First-principles data

Q: What does RPBE on rescaled r²SCAN geometries give for a freestanding 1.72-nm-thick (100)-oriented thin film of tantalum arsenide (space group I4$_{1}$md) (10 atomic layers, 300 K, current along [001]) (remark: not checked against measurements; very sensitive to the Fermi level)?
A: The width-normalized ballistic conductance is 1.45 G₀/nm, the area-specific ballistic conductance G$_{bal}$/A is 0.0644 ×10¹⁵ S/m², the ballistic conductance per unit area normalised by its bulk value is 3.37 and the (σ/τ)/(σ/τ)_bulk at equal constant τ is 1.43.

Task: estimate the rev-vdW-DF2 result for In5 cluster adsorbed on clean MgO(100) (unreacted with the surface) (remark: the same calculation in r2SCAN+rVV10 missed its lab check).
Answer: energy of the heaped or upright form less the flat-lying form 0.10 eV

Q: What does HSE06 ΔSCF on r²SCAN+rVV10 geometries give for a C atom (bonded to 3 H and Si; one of 3 alike) of intact adsorbed SiHMe3 on clean α-Al$_{2}$O$_{3}$(0001) surface (coverage 0.73 per nm²) (remark: its lab check passed, but had no case like this; at best metastable, as a reacted form is lower)?
A: The C 1s binding energy (referenced to the vacuum level of the adsorbate-free surface, calibrated to one measured line) is 289.63 eV.

Task: estimate the r²SCAN result for an O atom (bonded to 1 In, 1 Ga and 2 Zn; 3.72 Å from the defect) at interstitial H (charge -1; as a hydroxyl; nearest metals Zn at 2.3 Å, Ga at 2.4 Å, Zn at 2.6 Å, Ga at 2.7 Å and Zn at 2.7 Å) in amorphous-phase InGaZnO$_{4}$ (remark: not checked against measurements; a learned potential made the glass; the structure isn't a minimum in HSE06; it may ionize in a larger cell; metals trap two of the electrons, and in HSE06 such forms are almost never as stable as charge +1; includes a lasting rearrangement of the glass; without the cell's charged background, about 0.2 eV higher per unit of positive charge; with the core hole its sign may differ).
Answer: ΔE$_{B}$(O 1s, initial state) with respect to the pristine-film O average -0.38 eV and O 1s binding energy shift in the initial-state approximation, relative to the same atom without the defect -0.26 eV

Task: estimate the HSE result for a Ru(0001)/a-HfO$_{2}$/Ru(0001) sandwich structure (interface 2) (remark: one small model of the interface; run without spin; this method failed its lab check).
Answer: SBH for electrons at the metal/oxide contact 2.70 eV

Task: estimate the r²SCAN (VASP) result for C substituting for In at an intrinsic stacking fault (ISF) on (111) in indium antimonide (space group F$\bar{4}$3m) (charge +1) (remark: not checked against measurements; the reference site may not be converged; uncertain by about 0.005 eV from the potential step across the fault).
Answer: dopant segregation energy at the site closest to the fault plane, taken from the side of the polar fault with the lower dopant energy, negative values meaning segregation is favored 0.004 eV and dopant segregation energy at the most favorable site near the fault, taken from the side of the polar fault with the lower dopant energy, negative values meaning segregation is favored -0.010 eV

Task: estimate the GGA-PBEsol result for rutile-structured TiO$_{2}$ ((001) film at +2% biaxial strain, space group I-4) (remark: not checked against measurements).
Answer: lowest optical phonon frequency at q = 0 (24-atom cell, no non-analytic correction) 26 1/cm and frequency of the hardest optical Γ mode in the 24-atom cell with no LO-TO correction 772 1/cm

Q: What does optB88-vdW//rev-vdW-DF2 give for the (110) surface of TiSi2 (space group Fddd) (outer planes as cut: Si2/Ti2/Si2/Si2 at depths of 0.0/0.7/1.4/2.1 Å, axes: 4.8 × 8.3 × 8.5 Å) (remark: not checked against measurements; in this method the crystal is unstable against its neighbouring phases)?
A: The surface energy is 2.24 J/m^2.

Q: What does r²SCAN-D4//ωB97X-D3(BJ) give for gaseous ZnPh (name: phenylzinc) (remark: not checked against measurements)?
A: The IE_v is 7.32 eV, the first adiabatic ionization energy is 7.18 eV, the EA_v is 0.95 eV, the AEA is 1.07 eV and the vertical detachment energy (VDE) of the anion is 1.23 eV.

Task: estimate the r²SCAN result for $\mathrm{Mg_{Si}}$-$\mathrm{O_{i}}$ in β-silicon nitride (in its lowest form at each charge) (remark: not checked against measurements).
Answer: lowest principal elastic dipole moment at charge -2 and E$_{F}$ = E$_{v}$ (positive sign: defect expands the lattice) 7.1 eV, intermediate principal double-force moment of the defect (elastic dipole, positive = expansive), charge -2, Fermi level at the top of the valence band 20.4 eV and highest principal component of the elastic dipole tensor, P$_{max}$ (charge state -2, Fermi level at the valence band maximum, positive for expansion of the host) 26.8 eV

Task: estimate the LC-ωPBE-D3(BJ)/SMD//B3LYP-D4 result for Ge-Te bond oxidation in an aqueous medium with Br$_{2}$ as the oxidizing agent (GeTe represented by a GeH$_{2}$(OH)-TeGeH$_{3}$ cluster) (3 further explicit waters, etchant at 1 mol/L, multistep oxidation) (remark: this method missed its lab check; the change with temperature is unreliable; rough, as its top isn't a saddle).
Answer: per-bond log10 TST rate (rate in s⁻¹) for 1 M etchant at T = 80 °C 4.7

Q: What does CCSD(T)//ωB97X-D3(BJ) give for C$_{2}$F$_{4}$⁻ formation by electron attachment to gas-phase CHF$_{2}$CF$_{2}$ with loss of a neutral hydrogen atom (parent molecule: 1,1,2,2-tetrafluoroethyl radical) (remark: not checked against measurements)?
A: The thermochemical onset at 0 K is 2.20 eV.

Q: What does LDA on r²SCAN+rVV10 geometries give for a shorted capacitor of polar (Pca21) Hf0.5Zr0.5O2 (001) between Ti-ended TiN(111) electrodes (8 cation planes thick, ordered alloy, rock-salt TiN strained to fit the film, abrupt single-domain model, polarization counted from cubic fluorite, with 1/2 O removed for each outermost cation at its top interface) (remark: not checked against measurements; such voltages were far off in lab checks, mostly with the wrong sign)?
A: The (φ$_{n}$^top − φ$_{n}$^bottom)/e at zero displacement field is 0.14 V.

Q: What does LDA give for polar Pca2₁ HfO$_{2}$ with cation-site fractions of 3.12% Sc and 3.12% Nb (stress-free, one quasi-random Hf30ScNbO64 cell, single domain, axis 1 the long one and 3 along the polarization as counted from fluorite) (remark: not checked against measurements)?
A: The piezoelectric modulus d$_{33}$ is -2.4 pm/V, the piezoelectric modulus d$_{31}$ is -1.6 pm/V, the piezoelectric modulus d$_{32}$ is -1.9 pm/V, the piezoelectric modulus d$_{15}$ is -1.8 pm/V, the piezoelectric modulus d$_{24}$ is 7.6 pm/V and the thin-film piezoelectric coefficient d33,f along c, substrate-clamped is -3.63 pm/V.

Q: What does r²SCAN ΔSCF give for $\mathrm{O_{N}}$-$\mathrm{V_{N}}$ in disilicon dinitride oxide (space group Cmc2$_{1}$) (charge 0, atom: O with 2 Si at 1.64 to 1.66 Å, part of the defect) (remark: such values missed their lab check)?
A: The ΔE$_{B}$(O 1s) relative to the perfect crystal is 0.35 eV, the initial-state contribution to the O 1s core-level shift relative to the perfect crystal is 0.44 eV and the final-state contribution to the O 1s core-level shift relative to the perfect crystal is -0.09 eV.

Q: What does HSE06 on r²SCAN geometries give for an O atom (neighbours Zn at 1.90 Å (which has 4 O), Zn at 1.96 Å (4 O), Zn at 1.97 Å (3 O), In at 2.19 Å (6 O); H at 2.14 Å; 2.02 Å from the defect) at an O vacancy holding one H (charge -1; as H on metal; the missing O was bonded to 1 Ga and 2 Zn; nearest metals Zn at 1.6 Å, Ga at 1.6 Å, Zn at 2.2 Å, Zn at 2.6 Å and In at 3.3 Å) in amorphous In-Ga-Zn oxide (In:Ga:Zn = 2:1:1) (remark: such values missed their lab check; a learned potential made the glass; the structure isn't a minimum in HSE06; it may ionize in a larger cell; metals trap two of the electrons, and in HSE06 such forms are almost never as stable as charge +1)?
A: The ¹⁷O quadrupolar coupling constant C_Q is 2.73 MHz and the electric-field-gradient (EFG) asymmetry η is 0.67.

Q: What does RPBE give for Rh self-diffusion along the coherent interface of Rh(111) with Ru(0001) (matched at 1:1 surface cells, rotated by 0°, Ru strained by -0.6% and -0.6%) (remark: the same calculation in r2SCAN missed its lab check; an idealized interface)?
A: The activation energy for Rh vacancy migration along [$\bar{1}$01] is 1.69 eV, the activation energy for Rh vacancy migration along [1$\bar{2}$1] is 1.69 eV, the activation energy for Rh self-interstitial migration along [$\bar{1}$01] is 0.13 eV and the activation energy for Rh self-interstitial migration along [1$\bar{2}$1] is 0.13 eV.

Q: What does PBE0-D3(BJ) give for the gas-phase reaction GeCl2(NMe2)2 → GeCl2(NMe2) + NMe2?
A: The r(Ge-N), leaving ligand, reactant geometry is 1.802 angstrom, the cumulative Wiberg-Mayer bond order of the leaving ligand to the remaining fragment is 0.89, the relaxed bond stiffness (inverse compliance) of the bond being cleaved is 349 N/m, the sum of Bader atomic charges over the leaving ligand in the reactant is -0.47 e and the D$_{e}$ to unrelaxed fragments is 318 kJ mol⁻¹.

Task: estimate the PBE0-D4//rev-vdW-DF2 result for the sublimation Cu2(C10H22N3)2(s) → Cu2(C10H22N3)2(g) (C10H22N3 has SMILES CC(C)N=C([N-]C(C)C)NC(C)C) (molecular crystal, space group C2/c, 2 formula units per primitive cell) (remark: the same calculation in rev-vdW-DF2 missed its lab check on differences between like compounds).
Answer: static energy of sublimation ΔE$_{sub}$, phonons and molecular vibrations excluded 123.7 kJ mol⁻¹, molar enthalpy of sublimation at T = 298 K, taken as the electronic sublimation energy minus 2RT 118.7 kJ mol⁻¹ and DFT-D4 dispersion term in the electronic sublimation energy 152.9 kJ mol⁻¹

Q: What does r²SCAN+rVV10 give for a parallel-oriented MoS$_{2}$ bilayer during a lateral shift of its top layer from AbA BcB to AbA CaC stacking (at -1% biaxial strain, sites lettered from the bottom, anions in capitals) (remark: not checked against measurements)?
A: The peak interlayer shear stress τ$_{max}$ is 453 MPa, the 2D stiffness coefficient C11 of a single layer is 155.1 N/m and the 2D stiffness coefficient C12 of a single layer is 38.1 N/m.

Q: What does scalar-relativistic r²SCAN give for an isolated pair of neutral Be and Mo atoms (lowest electronic state found, head-on collision, by centre-of-mass energy) (remark: not checked against measurements)?
A: The minimum interatomic separation R$_{min}$ in a collision at 1 eV is 1.779 angstrom, the minimum interatomic separation R$_{min}$ in a collision at 3 eV is 1.578 angstrom, the minimum interatomic separation R$_{min}$ in a collision at 10 eV is 1.278 angstrom, the minimum interatomic separation R$_{min}$ in a collision at 30 eV is 1.015 angstrom, the minimum interatomic separation R$_{min}$ in a collision at 100 eV is 0.764 angstrom and the minimum interatomic separation R$_{min}$ in a collision at 300 eV is 0.544 angstrom.

Q: What does ωB97X-D3(BJ) give for gaseous RuO3⁺ (doublet, cation of: ruthenium trioxide)?
A: The harmonic vibrational frequency of mode 1 of 6 (ascending order) is 212 1/cm, the harmonic vibrational frequency of mode 2 of 6 (ascending order) is 342 1/cm, the harmonic vibrational frequency of mode 3 of 6 (ascending order) is 343 1/cm, the harmonic vibrational frequency of mode 4 of 6 (ascending order) is 1030 1/cm, the harmonic vibrational frequency of mode 5 of 6 (ascending order) is 1030 1/cm and the harmonic vibrational frequency of mode 6 of 6 (ascending order) is 1070 1/cm.

Task: estimate the transition-state theory on optB88-vdW//r²SCAN+rVV10 (no better than guessing on published processes) result for the initial uptake of MoO2Cl2 after the inhibitor acetylacetone (enol) (100 Pa; a full layer wherever it stays) on bare TiN(100) vs. amorphous HfO$_{2}$ (6.7 OH nm⁻²) (precursor at 10 Pa) (remark: r2SCAN+rVV10 missed its lab check on sticking probabilities; first steps on ideal surfaces, not a film's selectivity; one patch of a glass that a learned potential made; this approach missed its lab check on selectivity; uptake on HfO2 is rough).
Answer: log₁₀ of the uptake-rate ratio of TiN(100) to HfO$_{2}$ at 250 °C -3.6

Q: What does LDA give for polar Pca2₁ ZrO$_{2}$ with cation-site fractions of 3.12% Ca and 6.25% Nb (stress-free, one quasi-random Zr29Nb2CaO64 cell) (remark: not checked against measurements)?
A: The mean optical dielectric constant is 5.57.

Q: What does r²SCAN+rVV10//rev-vdW-DF2 give for adsorbed CH$_{3}$CCHCCH on Ni/Si-terminated NiSi(111) (remark: the same calculation in rev-vdW-DF2 missed its lab check)?
A: The formation energy (reference species: CH$_{4}$(g), H$_{2}$(g)) is 4.77 eV.

Q: What does LDA give for PrAlO$_{3}$ with the perovskite structure (stress-free, space group R-3c, pseudocubic axes a ≤ b ≤ c) (remark: the same calculation in r2SCAN+rVV10 missed its lab check)?
A: The a-axis soft-mode frequency is 165 1/cm, the wavenumber of the soft transverse optical phonon polarised along b is 165 1/cm, the c-axis soft-mode frequency is 165 1/cm, the a-axis soft-mode contribution normalized to the a-axis ionic dielectric constant is 0.36, the fractional soft-mode contribution to ε$_{ion}$ along b is 0.36 and the relative contribution of the soft mode to the lattice dielectric constant along c is 0.36.

Q: What does r²SCAN+rVV10 give for the removal of one surface atom as Ir(g) on initially bare Ir(111), after adsorbing 5.2 I per nm² (0.76 nm² cell) (remark: not checked against measurements; an upper bound)?
A: The removal energy at the easiest site found, with any ligands taken from the surface is 8.55 eV.

Task: estimate the binary-encounter-Bethe (BEB) theory on Hartree-Fock orbitals with an ωB97M-V threshold result for gaseous PH2F (name: fluorophosphine) (remark: not checked against measurements).
Answer: peak electron-impact TICS 4.77 Å² and peak position of the electron-impact ionization cross section 80 eV

Q: What does r²SCAN+rVV10 give for polar orthorhombic HfO$_{2}$ (space group 29) with a cation-site Sn fraction of 6.25% ((111) film at +2% biaxial strain, one quasi-random Hf30Sn2O64 cell, single domain, axis 1 the long one and 3 along the polarization as counted from fluorite)?
A: The clamped-ion piezoelectric constant e33 is 0.58 C m⁻², the ionic contribution to the piezoelectric coefficient e33 is -2.54 C m⁻² and the C33 (clamped-ion) is 438 GPa.

Q: What does RPBE on r²SCAN geometries give for the point defect $\mathrm{Ru_{N}}$ in niobium nitride (space group P$\bar{6}$m2) (remark: not checked against measurements; may not be converged with the cell's size)?
A: The solution energy of Ru relative to bulk Ru and N$_{2}$ is 8.94 eV.

Task: estimate the r²SCAN result for an H atom (of a hydroxyl; nearest O at 0.974 and 1.89 Å; its O has In at 2.17 Å (which has 5 O), In at 2.32 Å (6 O), In at 2.34 Å (6 O)) at interstitial H (charge +1; as a hydroxyl; nearest metals Zn at 2.4 Å, In at 2.4 Å, In at 2.7 Å, In at 2.8 Å and In at 3.0 Å) in amorphous 4:2:3 indium-gallium-zinc oxide (remark: such values missed their lab check, which had only other elements; a learned potential made the glass).
Answer: ²H NMR quadrupolar coupling parameter C_Q 0.264 MHz and electric-field-gradient (EFG) asymmetry η 0.07

Task: estimate the ωB97M-V/SMD//B3LYP-D4 with 12 explicit outer waters result for the triply charged cation [Bi(NH$_{3}$)$_{4}$(H$_{2}$O)$_{4}$]³⁺ in water (dodecahedral, singlet).
Answer: combined IAO charge of all outer-sphere H2O molecules 0.43 e